Calculated properties

Within dielectric-dependent r²SCAN hybrid on r²SCAN geometries, the N vacancy at the threading mixed (a+c) dislocation in GaN in P63mc (Burgers vector 1/3⟨11-23⟩, line along [0001], glide plane (1-100), lowest core structure found, one defect per 10.4 Å of line) (remark: the same calculation in r2SCAN missed its lab check in Si; may not be converged with the cell's size) is found to have an E<sub>b</sub> to the dislocation (q = +1, E<sub>b</sub> > 0 attractive) of 2.89 eV. Within LAK on r²SCAN geometries, an O atom (bonded to 2 In and 2 Ga; 3.75 Å from the defect) at interstitial H (charge -1; as a hydroxyl; nearest metals In at 2.7 Å, In at 2.7 Å, In at 3.0 Å, In at 3.3 Å and In at 3.5 Å) in amorphous In-Ga-Zn oxide (In:Ga:Zn = 3:1:1) (remark: such values missed their lab check; a learned potential made the glass; it may ionize in a larger cell; metals trap two of the electrons, and in HSE06 such forms are almost never as stable as charge +1) is found to have a C_Q (e²qQ/h) of ¹⁷O of 1.95 MHz. C<sub>O</sub> in baddeleyite (ZrO<sub>2</sub>) (lowest-energy configuration for each charge state) was studied in r2SCAN meta-GGA (remark: not checked against measurements), where its relaxation volume at charge -2, Fermi level at the top of the valence band equals 10.1 Å3, its relaxation volume in charge state -2 with the Fermi level at the conduction band minimum equals 9.9 Å3, its dE_f/dε_∥ ((001) biaxial strain, tension positive, charge state -2, E<sub>F</sub> = E<sub>VBM</sub>) equals -156 meV/% and its ∂E<sub>form</sub>/∂ε for [100] uniaxial loading with free lateral relaxation, tensile strain positive, charge -2, Fermi energy at the VBM equals -134 meV/%. Within r²SCAN on HSE06 geometries, the Va<sub>C</sub>-Ti<sub>Si</sub> associate in 4H-SiC (4H polytype, charge +1, spin 1/2, on the hexagonal site of C and the quasi-cubic site of Si, about Cs symmetry, nucleus: Si with 4 C at 1.89 to 1.91 Å, 3.37 Å from the atom with the most spin) is found to have a ∫(ρ↑ − ρ↓) dV over the atom's Voronoi cell of 0.004 electrons. solid In2(C10H22N2O2)(Me)4 (C10H22N2O2 has SMILES CC(C)(C)N([O-])CCN([O-])C(C)(C)C) (molecular solid, space group: C2/c, formula units per primitive cell: 2, packing: hypothetical, from the Ga analog) was studied in rev-vdW-DF2 (remark: the real compound may be bridged, and far less volatile), where its mean In-O bond length equals 2.150 Å, its mean In-C bond length equals 2.175 Å, its mean In-N bond length equals 2.332 Å, its shortest intermolecular carbon–hydrogen contact distance equals 2.76 Å, its shortest intermolecular H···H distance equals 2.32 Å and its shortest intermolecular oxygen–carbon contact distance equals 3.37 Å. Within r²SCAN+rVV10, the reaction Si-O + H2O → Si-OH + H-O of one molecule with one Si-O bond in borosilicate glass with four B to 15 Si (modelled as Si30B8O72) (at one 1.62 Å bond picked for a low transition state, with the attacked Si bonded to 4 O, and the leaving O to 2 Si at an angle of 149° to the bond, in the product) (remark: the glass is a bond-switching model) is found to have a Bader effective charge of the Si being attacked of 3.26 e, a Bader charge on the leaving O atom of -1.47 e, a net atomic charge of the molecule's O from Bader analysis of -1.47 e and a net Bader charge on the transferring H of 0.65 e. Within r2SCAN meta-GGA, the 96 O atoms in a-In–Ga–Zn–O with cation ratio In:Ga:Zn = 3:1:2 (defect-free, melt-quenched sample 1) (remark: not checked against measurements; a learned potential made the glass) is found to have a mean O 1s core-level binding-energy shift in the initial-state approximation for the 3 sites coordinated by 1 In and 2 Zn, referenced to the mean of all O sites of -0.38 eV and a mean O 1s core-level binding-energy shift in the initial-state approximation for the 3 sites coordinated by 1 In and 3 Zn, referenced to the mean of all O sites of -0.32 eV. The band of the scissor of SiH2 bonded to Ge and Si (one mode per cell) at the reacting site after the step Si2H6(g) → Si2H5* + H* (at the two atoms of one dimer (bare Si and bare Ge)) on otherwise H-covered Si(001)-2×1 (2.4 nm² cell) was studied in r²SCAN+rVV10 (remark: the product may have lower forms), where its wave number (harmonic) equals 918 1/cm and its harmonic vibrational frequency upon H-to-D isotopic substitution equals 664 1/cm. Within rev-vdW-DF2//r²SCAN+rVV10, adsorption structure of SiH<sub>2</sub>Cl<sub>2</sub> on bare, non-hydroxylated β-Si<sub>3</sub>N<sub>4</sub>(0001) (0.67 intact molecules per nm²) (remark: not checked against measurements; partly dissociated, with a bond stretched by over 18%; the surface is metastable, as it has a lower form; at best metastable, as a reacted form is lower in r2SCAN+rVV10) is found to have an adsorption energy E<sub>ads</sub> (negative = exothermic) of -3.19 eV. Sc substituting for Hf at the 180° domain wall on (100) in ferroelectric orthorhombic (Pca2_1) HfO<sub>2</sub> (tetragonal mode preserved across the wall, polar layers in registry, charge state -1, defect at (0, 0, 0) in the nonpolar parent cell, one defect per 51 Å² of wall) was studied in PBEsol on r²SCAN+rVV10 geometries (remark: not checked against measurements; the fixed cell favours places midway through a step; uncorrected for its images' field, which can attract the wall), where its binding energy of the defect to the domain wall, positive for attraction equals 0.018 eV. Within DD-PBE0 on HSE06 geometries, a vacancy of Hf in HfZrO4 in Pc (polar orthorhombic phase, Hf and Zr in alternate (001) planes, charge -1, spin 1/2, about C1 symmetry, nucleus: Zr with 7 O at 2.04 to 2.29 Å, 5.12 Å from the atom with the most spin) (remark: the state is in doubt; the isotropic part is numerically unsure by about 3 MHz; the isotropic part lacks core polarization) is found to have an a<sub>iso</sub>(⁹¹Zr) of -0.42 MHz. antipolar orthorhombic (Pbca) Hf0.5Zr0.5O2 with Lu on 3.12% of the cation sites and Ta on 3.12% of the cation sites (stress-free, one quasi-random Hf15Zr15LuTaO64 cell) was studied in DFT (PBEsol) (remark: not checked against measurements), where its pseudocubic short-axis length equals 5.007 Å, its intermediate pseudo-cubic cell parameter equals 5.061 Å and its longest cell edge in the pseudocubic setting equals 5.233 Å. Within r²SCAN+rVV10, BH<sub>3</sub> on p(2×2)-O/Ru(0001), 0.25 ML O in hcp hollows (0.99 intact molecules per nm²) (remark: not checked against measurements; counts from the monomer, though the vapour can be largely dimers; at best metastable, as a reacted form is lower in r2SCAN+rVV10) is found to have an adsorption energy E<sub>ads</sub> (negative = exothermic) of -2.40 eV. Within HSE06 ΔSCF on r²SCAN geometries, an O atom (neighbours Zn at 1.97 Å (which has 3 O), In at 2.24 Å (5 O), In at 2.28 Å (6 O), In at 2.31 Å (5 O); 2.75 Å from the defect) at an O vacancy holding one H (charge +1; as H on metal; the missing O was bonded to 2 In and 1 Zn; nearest metals Zn at 1.9 Å, In at 1.9 Å, In at 2.1 Å, Zn at 3.4 Å and Zn at 3.5 Å) in amorphous indium-zinc oxide (1:1 In:Zn) (remark: not checked against measurements; a learned potential made the glass; without the cell's charged background, about 0.2 eV higher per unit of positive charge) is found to have an E<sub>B</sub>(O 1s) − ⟨E<sub>B</sub>(O 1s, defect-free film)⟩ of 0.23 eV. Within r²SCAN+rVV10//rev-vdW-DF2, the reaction Al(CH3CH(CH2)CH3)2Br* → Al(CH3CH(CH2)CH3)Br* + CH3CH(CH2)CH3* on Al-terminated Al3Ti(110) (remark: the same calculation in rev-vdW-DF2 missed its lab check; no saddle, as the path falls straight to the products; the top lies below the separated reactants or products) is found to have an energy of the highest point on the proposed path relative to the adsorbed reactant of -0.05 eV and an apparent activation energy along the proposed path, relative to the reactant in the gas phase of -1.59 eV. one excess Ir atom in hydrogenated a-SiCN at 39 at.% H (in charge state +1, E<sub>F</sub> = (E<sub>VBM</sub> + E<sub>CBM</sub>)/2, averaged over the most favourable site per cell) was studied in PBEsol on r²SCAN geometries (remark: not checked against measurements; the glass is a bond-switching model; the glass settled further in some cells), where its E<sub>sol</sub> (ref. bulk Ir) equals 2.09 eV and its insertion energy relative to an isolated Ir atom equals -6.28 eV.